Simulation summary

Q: What does harmonic transition-state theory on rev-vdW-DF2 give for the surface reaction CHCHCHCC* + O* ⟶ CCHCHCC* + OH* on the Ir(100) slab (remark: this method missed its lab check on barriers; a lower minimum lies just before the saddle)?
A: The 200 °C forward rate constant per site at unit coverages, log10(k/s⁻¹) is 8.6, the 300 °C forward rate constant per site at unit coverages, log10(k/s⁻¹) is 9.3 and the 400 °C forward rate constant per site at unit coverages, log10(k/s⁻¹) is 9.9.